{"compound": "triclinic AsPO2F6", "space_group": "P-1, #2", "method": "r2SCAN+D3(BJ)", "density [g/cm³]": 3.258, "average distance from each atom to its closest neighbor [Å]": 1.609, "unit-cell edge length a [Å]": 5.418, "cell length b [Å]": 6.953, "lattice constant c [Å]": 7.085, "mean distance between the arsenic site and the 6 closest atoms [Å]": 1.769}
{"compound": "Au2AgZn", "space_group": "P4/mmm", "system": "at 16 GPa", "method": "r²SCAN", "density [g/cm³]": 15.68, "average distance from each atom to its closest neighbor [Å]": 2.678, "minimum distance from Au to its nearest neighbors [Å]": 2.629, "relative change in volume ΔV/V0 [%]": -9.038}
{"compound": "Zn2Zr3O8", "space_group": "C2/m", "method": "r²SCAN", "density [g/cm³]": 5.320, "average distance from each atom to its closest neighbor [Å]": 2.040, "unit-cell edge length a [Å]": 9.747, "cell length b [Å]": 6.275, "lattice constant c [Å]": 5.506, "interaxial angle β in the conventional cell [degrees]": 99.25}
{"compound": "tetragonal Ba4Cl3FAt4", "space_group": "I-42m, #121", "method": "HSE06+D3", "density [g/cm³]": 5.923, "average distance from each atom to its closest neighbor [Å]": 3.196, "unit-cell edge length a [Å]": 7.022, "lattice constant c [Å]": 17.22, "mean distance between the barium site and the 4 closest atoms [Å]": 3.030}
{"compound": "orthorhombic Cd2MgSTe2", "space_group": "Imm2, #44", "method": "r²SCAN", "density [g/cm³]": 4.813, "average distance from each atom to its closest neighbor [Å]": 2.671, "unit-cell edge length a [Å]": 4.457, "cell length b [Å]": 4.482, "lattice constant c [Å]": 18.53, "mean distance between the magnesium site and the 4 closest atoms [Å]": 2.644}
{"compound": "Ti2H", "space_group": "C2/m", "method": "r²SCAN", "density [g/cm³]": 4.512, "average distance from each atom to its closest neighbor [Å]": 2.092, "unit-cell edge length a [Å]": 5.069, "cell length b [Å]": 2.926, "lattice constant c [Å]": 5.088, "interaxial angle β in the conventional cell [degrees]": 109.4}
{"compound": "trigonal RbLiCdO2", "space_group": "P3m1, #156", "method": "r²SCAN", "density [g/cm³]": 5.071, "average distance from each atom to its closest neighbor [Å]": 2.277, "unit-cell edge length a [Å]": 3.538, "lattice constant c [Å]": 7.153, "mean distance between the rubidium site and the 9 closest atoms [Å]": 2.958}
{"compound": "monoclinic ordered BeTe0.5S0.5", "space_group": "P2/m, #10", "method": "HSE06+D3", "density [g/cm³]": 3.770, "average distance from each atom to its closest neighbor [Å]": 2.175, "unit-cell edge length a [Å]": 6.324, "cell length b [Å]": 3.696, "lattice constant c [Å]": 6.814, "interaxial angle β in the conventional cell [degrees]": 100.7}
{"compound": "ZnReO3", "space_group": "R-3", "method": "r²SCAN", "density [g/cm³]": 9.656, "average distance from each atom to its closest neighbor [Å]": 1.969, "unit-cell edge length a [Å]": 4.748, "lattice constant c [Å]": 15.83, "mean distance between the rhenium site and the 6 closest atoms [Å]": 2.030}
{"compound": "rhombohedral NbTi2C2", "space_group": "R-3m, #166", "method": "r²SCAN", "density [g/cm³]": 5.677, "average distance from each atom to its closest neighbor [Å]": 2.129, "unit-cell edge length a [Å]": 3.113, "lattice constant c [Å]": 22.23, "mean distance between the titanium site and the 3 closest atoms [Å]": 2.099}
{"compound": "CuAu-ordered In0.5Ga0.5P", "system": "SL with (m, n) = (1, 1)", "method": "r²SCAN", "density [g/cm³]": 4.469, "average distance from each atom to its closest neighbor [Å]": 2.426, "unit-cell edge length a [Å]": 4.003, "lattice constant c [Å]": 5.716, "average distance d_avg from In to the 4 nearest atoms [Å]": 2.532, "average distance d_avg from Ga to the 4 nearest atoms [Å]": 2.391}
{"compound": "orthorhombic K3HF2", "space_group": "Immm, #71", "method": "r²SCAN", "density [g/cm³]": 2.190, "average distance from each atom to its closest neighbor [Å]": 2.666, "unit-cell edge length a [Å]": 3.824, "cell length b [Å]": 5.398, "lattice constant c [Å]": 11.48, "mean distance between the potassium site and the 6 closest atoms [Å]": 2.704}
{"compound": "rhombohedral ordered Cd0.75Mg0.25S0.5Te0.5", "space_group": "R3m, #160", "method": "r²SCAN", "density [g/cm³]": 4.778, "average distance from each atom to its closest neighbor [Å]": 2.588, "unit-cell edge length a [Å]": 4.373, "lattice constant c [Å]": 42.86, "mean distance between the magnesium site and the 4 closest atoms [Å]": 2.664}
{"compound": "hexagonal ZrNbVN3", "space_group": "P6322, #182", "method": "r²SCAN", "density [g/cm³]": 7.051, "average distance from each atom to its closest neighbor [Å]": 2.199, "unit-cell edge length a [Å]": 5.208, "lattice constant c [Å]": 5.557, "mean distance between the vanadium site and the 6 closest atoms [Å]": 2.174}
{"compound": "Hg2Zn3CdSe6", "space_group": "P1", "method": "HSE06", "density [g/cm³]": 6.289, "average distance from each atom to its closest neighbor [Å]": 2.517, "unit-cell edge length a [Å]": 7.260, "cell length b [Å]": 7.260, "lattice constant c [Å]": 7.269, "average distance d_avg from Zn to the 4 nearest atoms [Å]": 2.485}
{"compound": "tetragonal EuCa3Zn2", "space_group": "P4mm, #99", "method": "PBEsol", "density [g/cm³]": 3.840, "average distance from each atom to its closest neighbor [Å]": 3.127, "unit-cell edge length a [Å]": 3.660, "lattice constant c [Å]": 13.01, "mean distance between the europium site and the 13 closest atoms [Å]": 3.575}
{"compound": "monoclinic CsRb2Ir3Se6", "space_group": "Cm, #8", "method": "HSE06", "density [g/cm³]": 7.638, "average distance from each atom to its closest neighbor [Å]": 2.734, "unit-cell edge length a [Å]": 6.719, "cell length b [Å]": 11.64, "lattice constant c [Å]": 7.858, "interaxial angle β in the conventional cell [degrees]": 106.6}
{"compound": "rhombohedral RaCaSe2", "space_group": "R-3m, #166", "method": "HSE06", "density [g/cm³]": 5.404, "average distance from each atom to its closest neighbor [Å]": 3.130, "unit-cell edge length a [Å]": 4.502, "lattice constant c [Å]": 22.27, "mean distance between the calcium site and the 6 closest atoms [Å]": 3.061}
{"compound": "orthorhombic ordered BeTe0.75Se0.25", "space_group": "Amm2, #38", "method": "r²SCAN", "density [g/cm³]": 4.642, "average distance from each atom to its closest neighbor [Å]": 2.349, "unit-cell edge length a [Å]": 3.930, "cell length b [Å]": 9.631, "lattice constant c [Å]": 9.409, "average distance d_avg from Se to the 4 nearest atoms [Å]": 2.298}
{"compound": "monoclinic K2CdThTe3S", "space_group": "Pm, #6", "method": "r²SCAN", "density [g/cm³]": 4.804, "average distance from each atom to its closest neighbor [Å]": 2.842, "unit-cell edge length a [Å]": 7.544, "cell length b [Å]": 4.689, "lattice constant c [Å]": 8.371, "interaxial angle β in the conventional cell [degrees]": 102.1}
{"compound": "rhombohedral CdCu4S4Se", "space_group": "R3m, #160", "method": "r²SCAN", "density [g/cm³]": 4.992, "average distance from each atom to its closest neighbor [Å]": 2.288, "unit-cell edge length a [Å]": 3.721, "lattice constant c [Å]": 47.74, "mean distance between the copper site and the 4 closest atoms [Å]": 2.268}
{"compound": "RuOF", "space_group": "P3m1", "method": "r2SCAN+rVV10", "density [g/cm³]": 6.452, "average distance from each atom to its closest neighbor [Å]": 2.021, "unit-cell edge length a [Å]": 3.153, "lattice constant c [Å]": 4.068, "mean distance between the oxygen site and the 3 closest atoms [Å]": 1.966}
{"compound": "cubic KAg3ZrSe4", "space_group": "P-43m, #215", "system": "+1.6% uniaxial deformation along [110]", "method": "HSE06", "density [g/cm³]": 4.600, "average distance from each atom to its closest neighbor [Å]": 2.662, "minimum distance from Se to its nearest neighbors [Å]": 2.527, "maximum first-shell Se–neighbour separation r_max [Å]": 3.136, "average transverse strain [%]": -0.724}
{"compound": "cubic ordered LiMg0.75Zn0.25As", "space_group": "P-43m, #215", "method": "r²SCAN", "density [g/cm³]": 3.412, "average distance from each atom to its closest neighbor [Å]": 2.625, "unit-cell edge length a [Å]": 6.097, "average distance d_avg from Mg to the 4 nearest atoms [Å]": 2.655, "average distance d_avg from Zn to the 4 nearest atoms [Å]": 2.595}
{"compound": "rhombohedral AgB", "space_group": "R-3m, #166", "method": "r²SCAN", "density [g/cm³]": 7.984, "average distance from each atom to its closest neighbor [Å]": 2.198, "unit-cell edge length a [Å]": 2.994, "lattice constant c [Å]": 19.08, "mean distance between the silver site and the 6 closest atoms [Å]": 2.669}
{"compound": "orthorhombic Lu2Pd2Si", "space_group": "Immm, #71", "method": "r²SCAN", "density [g/cm³]": 10.29, "average distance from each atom to its closest neighbor [Å]": 2.664, "unit-cell edge length a [Å]": 4.215, "cell length b [Å]": 5.451, "lattice constant c [Å]": 8.303, "mean distance between the lutetium site and the 15 closest atoms [Å]": 3.206}
{"compound": "hexagonal Ta3C2P", "space_group": "P63/mmc, #194", "method": "r²SCAN", "density [g/cm³]": 13.18, "average distance from each atom to its closest neighbor [Å]": 2.282, "unit-cell edge length a [Å]": 3.200, "lattice constant c [Å]": 16.99, "average Ta-site bond length (first coordination sphere) [Å]": 2.236}
{"compound": "orthorhombic Pb2Si", "space_group": "Imma, #74", "method": "r²SCAN", "density [g/cm³]": 7.489, "average distance from each atom to its closest neighbor [Å]": 2.593, "unit-cell edge length a [Å]": 3.754, "cell length b [Å]": 14.48, "lattice constant c [Å]": 7.220, "mean distance between the lead site and the 4 closest atoms [Å]": 3.037}
{"compound": "GeSSe", "space_group": "P21/c", "method": "r2SCAN+D3(BJ)", "density [g/cm³]": 3.884, "average distance from each atom to its closest neighbor [Å]": 2.275, "unit-cell edge length a [Å]": 6.705, "cell length b [Å]": 7.786, "lattice constant c [Å]": 6.344, "interaxial angle β in the conventional cell [degrees]": 108.5, "measured": "GeSSe (β): density = 3.6 g/cm³ (phase obtained by shock compression)"}
{"compound": "half-Heusler TiPtGe", "system": "(110)-plane biaxial strain: -3%", "method": "r²SCAN", "density [g/cm³]": 10.33, "average distance from each atom to its closest neighbor [Å]": 2.518, "minimum distance from Pt to its nearest neighbors [Å]": 2.517, "maximum first-shell Pt–neighbour separation r_max [Å]": 2.576, "strain along the (110) plane normal [%]": 2.533}
{"compound": "cubic ordered Ta0.5Nb0.5Cr2", "space_group": "F-43m, #216", "method": "r²SCAN", "density [g/cm³]": 9.727, "average distance from each atom to its closest neighbor [Å]": 2.581, "unit-cell edge length a [Å]": 6.904, "mean distance between the tantalum site and the 16 closest atoms [Å]": 2.894}
{"compound": "monoclinic Na5LiO6", "space_group": "Cm, #8", "method": "r²SCAN", "density [g/cm³]": 2.420, "average distance from each atom to its closest neighbor [Å]": 1.865, "unit-cell edge length a [Å]": 6.250, "cell length b [Å]": 12.22, "lattice constant c [Å]": 4.330, "interaxial angle β in the conventional cell [degrees]": 115.3}